* Ag2 Al4 Ga1(11-20) (space group R-3m), slab thickness = 4.5 Å: DFT (LDA) (remark: doubtful: it includes the strain energy of another functional's geometry) surface energy 1.08 J/m^2
* Ca1 Ga2 La2 Ni4(110) (space group C2/m), slab thickness = 7.6 Å: DFT (LDA) work function 3.08 eV
* Al4Zr2C5 (space group R-3m), As substituting for Al (site 2 of 2), 1 in 12: DFT-HSE06 density of states within about 0.4 eV of the Fermi energy 0.066 states/eV per atom
* Sc4PtCu2Ga (space group R-3m), Zr substituting for Sc (14-fold site), 1 in 16: DFT-PBEsol substitution energy 0.47 eV
* C2 Sb1 Si1 Ti4(11-20) (space group P-6m2), slab thickness = 4.7 Å: vdW-DF density of states within about 0.2 eV of the Fermi energy 0.635 states/eV per atom
* InN (space group F-43m), Te substituting for In, 1 in 16: DFT-HSE06 calculated max. energy gap near E<sub>F</sub> 0.879 eV, calculated electronic gap between occupied and empty levels 0.000 eV; vs lab value: undoped InN (zincblende, F-43m): band gap = 0.61 eV (direct)
* AuAgS4 (space group P2/c): LC-ωPBE energy at which optical absorption first reaches 10 per micrometre 6.177 eV, reflectivity at 589 nm 17.20 %, refractive index at 589 nm 2.418, imaginary part of the refractive index at 589 nm 0.000, refractive index at 193 nm 4.492, imaginary part of the refractive index at 193 nm 1.141
* C3 Si1 W4 (space group P6<sub>3</sub>/mmc), nitrogen on the carbon site (site 1 of 2), x_N = 16.7%: mBEEF density of states within about 0.4 eV of the Fermi energy 0.544 states/eV per atom
* Co4 Ir1 Ta1 (space group F-43m), rhodium on the cobalt site, 1 of 16 replaced: PET-OMat-S (machine-learned potential) substitution energy 0.34 eV
* V3 W5(110) (space group P4/mmm), slab thickness = 8.7 Å: DFT-r2SCAN (remark: doubtful) density of states within about 0.2 eV of the Fermi energy 0.651 states/eV per atom
* Ge1 Ni1 O3(0001) (space group R-3), slab thickness = 9.1 Å: HISS calculated energy gap 5.45 eV
* InSb-IV (space group Cmcm), sulfur on the antimony site (6-fold site), 1 of 12 replaced: DFT-HSE06 substitution energy -0.71 eV
* Au1 Ni1 (space group P4/nmm): DFT-HSE06 (remark: doubtful) electron spin polarization in an energy window around E<sub>F</sub> -5.90 %
* S1 Sn1 (space group Cmc2<sub>1</sub>), two-dimensional crystal, number of layers: 2: DFT-HSE06 valence band maximum below the vacuum level 5.01 eV; vs lab value: S1 Sn1 (Pnma): ionisation energy = 4.71 eV (single crystal, 300 K, XPS)
* GeSi7 (space group R-3m), Al substituting for Si (next to 6 Si), 1 in 28: DFT-PBEsol density of states within about 0.4 eV of the Fermi energy 0.484 states/eV per atom
* 1T-SiTe<sub>2</sub> (space group P-3m1), chlorine on the tellurium site, 1 of 18 replaced: HSE06+D3(BJ) (remark: doubtful: it includes the strain energy of another functional's geometry) substitution energy -1.19 eV